crystal, space group, system, theory, result
B2 Mo₀.₅W₀.₅, -, "Pb substituting for Mo, 6.25% Pb", HSE06 hybrid DFT, average DOS within approximately ±0.4 eV of the Fermi level 0.345 states/eV per atom
Hf₃Zr₂CN₄, No. 160, "neutral Hf vacancy defect (site 3 of 3), 30-atom cell", r2SCAN+D3(BJ)-ATM, average DOS within approximately ±0.4 eV of the Fermi level 0.208 states/eV per atom
ZrTi₂V, No. 123, -, DFT (PBEsol), average DOS within approximately ±0.4 eV of the Fermi level 1.581 states/eV per atom
Ru₂Co₇Cu₇, No. 156, -, optB88-vdW, average DOS within approximately ±0.4 eV of the Fermi level 0.871 states/eV per atom; spin polarization ratio near the Fermi energy -39.27 %; highest spin moment of any atom 1.614 μ_B
LaRhP, No. 109, "Sr substituting for La, 1 in 10", r2SCAN meta-GGA, average DOS within approximately ±0.4 eV of the Fermi level 0.547 states/eV per atom
dizirconium silicide, No. 140, "Na substituting for Si, 12.5% Na", DFT-LDA, average DOS within approximately ±0.4 eV of the Fermi level 0.704 states/eV per atom
SnSTe, No. 26, -, r2SCAN+D3(BJ), average DOS within approximately ±0.4 eV of the Fermi level 0.171 states/eV per atom
La₃Y₂Se₆, No. 12, -, DFT-LDA, average DOS within approximately ±0.4 eV of the Fermi level 0.358 states/eV per atom
BaRh₂B₂, No. 139, -, optB88-vdW, average DOS within approximately ±0.4 eV of the Fermi level 0.275 states/eV per atom
In₂GaSbP₂, No. 12, -, rMS-RPBEl, average DOS within approximately ±0.4 eV of the Fermi level 0.408 states/eV per atom
TiTaW₂Co₁₂, No. 38, -, DFT (PBEsol), average DOS within approximately ±0.4 eV of the Fermi level 0.962 states/eV per atom
Ta₈Nb, No. 139, "neutral Nb on the Ta site (next to 8 Ta), 27-atom cell", r2SCAN meta-GGA, average DOS within approximately ±0.4 eV of the Fermi level 1.282 states/eV per atom